When the reaction Al(C2H5)(hfac)* → Al(C2H5)* + hfac* on Al/Cu-terminated θ-CuAl2(101) (hfac: hexafluoroacetylacetonate) is calculated with harmonic transition-state theory on RPBE//rev-vdW-DF2 (remark: the surface itself rearranges), the log10 of the forward rate constant in s⁻¹ (200 °C) is 0.5, the log10 of the forward rate constant in s⁻¹ (300 °C) is 2.8, the log10 of the forward rate constant in s⁻¹ (400 °C) is 4.4 and the log10 of the backward rate constant in s⁻¹ (300 °C, per site at unit coverages) is 12.3.
When CH3OH* → CH2OH* + H*, Al/Cu-terminated η2-CuAl(001), axes b < c < a is calculated with harmonic transition-state theory on optB88-vdW//rev-vdW-DF2 (remark: the same calculation in rev-vdW-DF2 missed its lab check on barriers), the log10 of the forward rate constant in s⁻¹ (200 °C) is -2.9, the log10 of the forward rate constant in s⁻¹ (300 °C) is -0.3, the log10 of the forward rate constant in s⁻¹ (400 °C) is 1.5, the log10 of the backward rate constant in s⁻¹ (300 °C, per site at unit coverages) is -1.8 and the log10 of the reaction probability per collision from the gas (300 °C) is -7.9.
We ran harmonic transition-state theory on optB88-vdW//rev-vdW-DF2 on Ir(CH2CHCH2)3* → Ir(CH2CHCH2)2(CH2CHCH)* + H* on Ir(211) precovered with 2.2 CH2CHCH2/nm² (A = 1.82 nm²) (remark: the same calculation in rev-vdW-DF2 missed its lab check on clean surfaces' barriers; may be too fast, as any rise to the separated fragments isn't counted) and found that its log10 of the forward rate constant in s⁻¹ (200 °C) is 11.4, its log10 of the forward rate constant in s⁻¹ (300 °C) is 11.7, its log10 of the forward rate constant in s⁻¹ (400 °C) is 12.0 and its log10 of the reaction probability per collision from the gas (300 °C, if the layer doesn't block it) is 0.0.
When the reaction Al(C2H5)2(EtCp)* → Al(C2H5)(EtCp)* + C2H5* on Al/Ru-terminated RuAl(110) is calculated with harmonic transition-state theory on r2SCAN+rVV10//rev-vdW-DF2 (remark: the same calculation in rev-vdW-DF2 missed its lab check on barriers; an adsorbate's ring lies on the surface, and has nearly left its metal; the slab's lower magnetic state isn't used), the log10 of the forward rate constant in s⁻¹ (200 °C) is 10.7, the log10 of the forward rate constant in s⁻¹ (300 °C) is 11.2, the log10 of the forward rate constant in s⁻¹ (400 °C) is 11.6 and the log10 of the backward rate constant in s⁻¹ (300 °C, per site at unit coverages) is 8.2.
We ran harmonic transition-state theory on RPBE//rev-vdW-DF2 on the surface reaction RhF6_ads → RhF5_ads + F_ads on Rh(111) with 9.9 × 10¹⁴ cm⁻² of preadsorbed F (A = 1.01 nm²) (remark: may be too fast, as any rise to the separated fragments isn't counted) and found that its log10 of the forward rate constant in s⁻¹ (200 °C) is -2.5, its log10 of the forward rate constant in s⁻¹ (300 °C) is 0.2 and its log10 of the forward rate constant in s⁻¹ (400 °C) is 2.1.
We ran harmonic transition-state theory on r2SCAN+rVV10//rev-vdW-DF2 on the reaction Ru(acac)2(CO)2* → Ru(CH3C(O)CHC(CH2)O)(acac)(CO)2* + H* on Ru(10-15) (acac: acetylacetonate) (remark: the same calculation in rev-vdW-DF2 missed its lab check on barriers; the barrier may be far too high, as the path may not begin at the reactant's lowest pose) and found that its log10 of the forward rate constant in s⁻¹ (200 °C) is 10.3.
When the reaction Al(CH3CH(CH2)CH3)3* → Al(CH3CH(CH2)CH3)2* + CH3CH(CH2)CH3* on Al/Ni-terminated NiAl(110) precovered with 1.8 PF3 per nm² (1.64 nm² cell) is calculated with harmonic transition-state theory on r2SCAN+rVV10//rev-vdW-DF2 (remark: the same calculation in rev-vdW-DF2 missed its lab check on clean surfaces' barriers; an adsorbed state may be short-lived; the saddle has no imaginary mode on a rigid slab; may be too fast, as any rise to the separated fragments isn't counted), the log10 of the forward rate constant in s⁻¹ (200 °C) is 11.0, the log10 of the forward rate constant in s⁻¹ (300 °C) is 11.2 and the log10 of the forward rate constant in s⁻¹ (400 °C) is 11.4.
When the reaction SiH3CH3* → CH3* + SiH3* on Ni-terminated δ-Ni2Si(100) (axes b < a < c) precovered with 2.9 CH2CHCH2 per nm² (A = 1.05 nm²) is calculated with harmonic transition-state theory on RPBE//rev-vdW-DF2 (remark: the layer rearranges into a higher form than its reference, and a lower one may exist; the barrier may be too high, as the path starts above the reactants' lowest state; an earlier saddle may be higher), the log10 of the forward rate constant in s⁻¹ (200 °C) is -4.4, the log10 of the forward rate constant in s⁻¹ (300 °C) is -1.5, the log10 of the forward rate constant in s⁻¹ (400 °C) is 0.6 and the log10 of the backward rate constant in s⁻¹ (300 °C, per site at unit coverages) is 4.4.
We ran harmonic transition-state theory on r2SCAN+rVV10//rev-vdW-DF2 on the dissociation of adsorbed SiH3Br into adsorbed SiH2Br and H on Mo/Si-terminated tetragonal MoSi2(110) (remark: the same calculation in rev-vdW-DF2 missed its lab check on barriers; it probably has a faster way to split; the saddle is mainly another motion than the bond's breaking; further bonds break past the saddle) and found that its log10 of the forward rate constant in s⁻¹ (200 °C) is 7.6, its log10 of the forward rate constant in s⁻¹ (300 °C) is 8.6, its log10 of the forward rate constant in s⁻¹ (400 °C) is 9.3, its log10 of the backward rate constant in s⁻¹ (300 °C, per site at unit coverages) is 8.8 and its log10 of the reaction probability per collision from the gas (300 °C) is 0.0.
When the reaction IrCl(CO)3* → IrCl(CO)2* + CO* on Si-terminated IrSi(011) (axes b < a < c) precovered with 7.6 Si per nm² (A = 1.57 nm²) is calculated with harmonic transition-state theory on r2SCAN+rVV10//rev-vdW-DF2 (remark: the same calculation in rev-vdW-DF2 missed its lab check on clean surfaces' barriers; an adsorbed state may be short-lived; it may split as it lands; only an estimate, as no saddle converged; may be too fast, as any rise to the separated fragments isn't counted), the log10 of the forward rate constant in s⁻¹ (200 °C) is 7.2, the log10 of the forward rate constant in s⁻¹ (300 °C) is 8.7 and the log10 of the forward rate constant in s⁻¹ (400 °C) is 9.7.
When the surface reaction CHCC_ads → CCC_ads + H_ads on CoSi2(110), Co/Si termination is calculated with harmonic transition-state theory on r2SCAN+rVV10//rev-vdW-DF2 (remark: the same calculation in rev-vdW-DF2 missed its lab check on barriers), the log10 of the forward rate constant in s⁻¹ (200 °C) is -1.3, the log10 of the forward rate constant in s⁻¹ (300 °C) is 1.3, the log10 of the forward rate constant in s⁻¹ (400 °C) is 3.2 and the log10 of the backward rate constant in s⁻¹ (300 °C, per site at unit coverages) is 7.5.
When breakdown of Hf(HCl)(NH)Cl already adsorbed on Hf/N-terminated HfN(100) into Hf(NH)Cl* and HCl* is calculated with harmonic transition-state theory on r2SCAN+rVV10//rev-vdW-DF2 (remark: the same calculation in rev-vdW-DF2 missed its lab check on barriers; freeing the products takes more than this barrier; a reactant or product has no intact minimum; further bonds break past the saddle), the log10 of the forward rate constant in s⁻¹ (200 °C) is 10.0, the log10 of the forward rate constant in s⁻¹ (300 °C) is 10.4 and the log10 of the forward rate constant in s⁻¹ (400 °C) is 10.7.
We ran harmonic transition-state theory on r2SCAN+rVV10//rev-vdW-DF2 on the reaction Mo(CH2CHCH2)(CO)2* → Mo(CH2CHCH2)(CO)* + CO* on Mo(111) (remark: the same calculation in rev-vdW-DF2 missed its lab check on barriers) and found that its log10 of the forward rate constant in s⁻¹ (200 °C) is 12.1, its log10 of the forward rate constant in s⁻¹ (300 °C) is 12.3 and its log10 of the forward rate constant in s⁻¹ (400 °C) is 12.4.
When Pt(CH3)2(CO)2(a) → Pt(CH3)(CO)2(a) + CH3(a) on the platinum (111) surface is calculated with harmonic transition-state theory on r2SCAN+rVV10//rev-vdW-DF2 (remark: the same calculation in rev-vdW-DF2 missed its lab check on barriers), the log10 of the forward rate constant in s⁻¹ (200 °C) is 6.5, the log10 of the forward rate constant in s⁻¹ (300 °C) is 7.6, the log10 of the forward rate constant in s⁻¹ (400 °C) is 8.3 and the log10 of the reaction probability per collision from the gas (300 °C) is 0.0.
We ran harmonic transition-state theory on r2SCAN+rVV10//rev-vdW-DF2 on the reaction SiHCl3* → SiCl3* + H* on Si-terminated MnP-type RhSi(011) (axes b < a < c) precovered with 20.2 Rh per nm² (1.58 nm² cell) (remark: the same calculation in rev-vdW-DF2 missed its lab check on clean surfaces' barriers; an adsorbed state may be short-lived; it may split as it lands; the path may rise further; only an estimate, as no saddle converged; may be too fast, as any rise to the separated fragments isn't counted; further bonds break past the saddle) and found that its log10 of the forward rate constant in s⁻¹ (200 °C) is 10.5, its log10 of the forward rate constant in s⁻¹ (300 °C) is 10.9 and its log10 of the forward rate constant in s⁻¹ (400 °C) is 11.1.